DFT results

- amorphous HfO2 surface with an OH density of 6.7 nm⁻², reaction InCp → In* + C5H5* (InCp = (cyclopentadienyl)indium), 1.19 nm² cell: r2SCAN+rVV10 (remark: not checked against measurements; one patch of a glass that a learned potential made) energy change of reaction from isolated reactants to adsorbed products -0.36 eV